Simulation summary

According to r2SCAN meta-GGA, a neutral selenium-site vacancy in Sc4As3Se (Cmmm, no. 65) (μ_Se at the Se-rich limit) has a formation enthalpy of 4.46 eV.
At the r2SCAN meta-GGA level, Ti6GaSb (Amm2, no. 38) shows a bulk modulus B_0 of 121 GPa.
At the r2SCAN+rVV10 level, beta-antimony tribromide shows a ρ_calc of 4.52 g/cm3, an E_compound − E_competing phases of 6 meV per atom and a cohesive energy E_c of 2.47 eV per atom. Experimentally, SbBr3 (phase not stated) has a density of 4.35 g/cm³ (298 K) and a cohesive energy of 2.25 eV per atom (heats of formation).
According to HSE06 hybrid DFT, Rb3Se5 (P1, no. 1) has a theoretical smallest direct gap of 1.73 eV.
According to r2SCAN+rVV10, EuZnIn3 (I4mm) has a bulk modulus B_0 of 54 GPa.
According to the study of adsorption in HSE06 (starting from r2SCAN's structures), the (010) facet of wurtz-kesterite Ag2ZnSiS4 has a HSE06 ΔE_ads(O) of 1.84 eV, a HSE06 ΔE_ads(S) of 1.09 eV and a ΔΔE_ads(O − S) from HSE06 hybrid DFT of 0.75 eV.
According to r2SCAN+rVV10, AgMgGaSe3 (C222_1, no. 20) has a bulk modulus B_0 of 56 GPa.
According to r2SCAN meta-GGA, TiVC2 (C2/m, no. 12) (nonmagnetic calculation) has a theoretical band-gap energy of 0.00 eV.